Calculated properties

[r2SCAN+rVV10] 3C-SiC(001)-2×1, otherwise covered with H, reaction C2H4(g) → C2H4* (addition to dangling bonds; one C atom bonds to each site) at the two atoms of one dimer (bare Si and bare Si), 1.52 nm² slab cell: interatomic distance of the shorter of the two new C-Si bonds after the reaction = 1.93 Å, length of the longer of the two newly formed C–Si bonds in the product = 1.93 Å